Simulation summary

Sr2CaNbO6 [P21/c] | HSE06 | calculated direct gap Eg^dir 0.40 eV
Bi2Ge3S6 [C2/m] | HSE06 | calculated direct gap Eg^dir 0.82 eV | calculated SOC-corrected band gap 0.37 eV | calculated SOC-corrected minimum direct gap 0.37 eV